DFT results

scandium-doped wurtzite AlN (16.7% of cation sites) ((0001) growth plane, -2% biaxial strain, one quasi-random Al40Sc8N48 simulation cell, free of domain walls) was studied in r2SCAN+rVV10 (remark: not checked against measurements), where its piezoelectric constant d33,f of a clamped film (along its normal) equals 4.26 pm/V.

Within DFT-r2SCAN, wurtzite GaN with Gd on 16.7% of the cation sites ((0001) film at +2% biaxial strain, one quasi-random Ga40Gd8N48 cell, single domain) (remark: the same calculation in r2SCAN+rVV10 missed its lab check) is found to have a piezoelectric constant d33,f of a clamped film (along its normal) of 5.77 pm/V.

polar orthorhombic (Pca21) Hf0.5Zr0.5O2 with Ti on 6.25% of the cation sites ((001) film at +2% biaxial strain, one quasi-random Hf15Zr15Ti2O64 cell, single domain, axis 1 the long one and 3 along the polarization as counted from fluorite) was studied in DFT-PBEsol (remark: not checked against measurements), where its piezoelectric constant d33,f of a clamped film (along its normal) equals -6.40 pm/V.

Within DFT-HSE06, wurtzite Al0.67Sc0.33N with Zn on 8.33% of the cation sites and Ti on 8.33% of the cation sites (stress-free, one quasi-random Al24Sc16Ti4Zn4N48 cell, single domain) (remark: the same calculation in r2SCAN+rVV10 missed its lab check; functionals disagree widely) is found to have a piezoelectric constant d33,f of a clamped film (along c) of 17.74 pm/V.

Within DFT-PBEsol, the polar Pca2₁ phase of Hf0.5Zr0.5O2 with 6.25 cat.% Y and compensating vacancies on 1.56% of O sites ((001) film, +1% biaxial strain, Hf15Zr15Y2O63 SQS cell, single domain, axis 1 = long axis, axis 3 ∥ P (fluorite reference)) (remark: not checked against measurements) is found to have a piezoelectric constant d33,f of a clamped film (along its normal) of -4.58 pm/V.

boron-doped wurtzite AlN (4.17% of cation sites) ((0001) growth plane, +2% biaxial strain, one quasi-random Al46B2N48 simulation cell, free of domain walls) was studied in r2SCAN+rVV10 (remark: this method missed its lab check), where its piezoelectric constant d33,f of a clamped film (along its normal) equals 5.69 pm/V.

Within DFT-r2SCAN, the polar Pca2₁ phase of HfO2 with 12.5 cat.% Al and compensating vacancies on 3.12% of O sites ((001) film, -2% biaxial strain, Hf28Al4O62 SQS cell, single domain, axis 1 = long axis, axis 3 ∥ P (fluorite reference)) (remark: not checked against measurements; a more distorted form of the stress-free polar phase is lower) is found to have a piezoelectric constant d33,f of a clamped film (along its normal) of -4.21 pm/V.

Within DFT (LDA), the polar Pca2₁ phase of ZrO2 with 6.25 cat.% Ga and compensating vacancies on 1.56% of O sites ((001) film, -2% biaxial strain, Zr30Ga2O63 SQS cell, single domain, axis 1 = long axis, axis 3 ∥ P (fluorite reference)) (remark: not checked against measurements; functionals disagree widely) is found to have a piezoelectric constant d33,f of a clamped film (along its normal) of -1.64 pm/V.

Within r2SCAN+rVV10, the polar Pca2₁ phase of Hf0.5Zr0.5O2 with 3.12 cat.% Be and compensating vacancies on 1.56% of O sites ((001) film, -2% biaxial strain, Zr16Hf15BeO63 SQS cell, single domain, axis 1 = long axis, axis 3 ∥ P (fluorite reference)) (remark: not checked against measurements; functionals disagree widely) is found to have a piezoelectric constant d33,f of a clamped film (along its normal) of -2.44 pm/V.

Within DFT-HSE06, polar orthorhombic (Pca21) ZrO2 with Si on 6.25% of the cation sites (stress-free, one quasi-random Zr30Si2O64 cell, single domain, axis 1 the long one and 3 along the polarization as counted from fluorite) (remark: not checked against measurements; the polar phase is strongly distorted) is found to have a piezoelectric constant d33,f of a clamped film (along c) of -9.09 pm/V.

wurtzite ZnO with Be on 25% of the cation sites ((0001) film at +1% biaxial strain, one quasi-random Zn36Be12O48 cell, single domain) was studied in DFT-PBEsol (remark: the same calculation in r2SCAN+rVV10 missed its lab check), where its piezoelectric constant d33,f of a clamped film (along its normal) equals 5.44 pm/V.

polar orthorhombic (Pca21) ZrO2 ((001) film at +3% biaxial strain, single domain, axis 1 the long one and 3 along the polarization as counted from fluorite) was studied in DFT-r2SCAN (remark: not checked against measurements), where its piezoelectric constant d33,f of a clamped film (along its normal) equals -7.72 pm/V.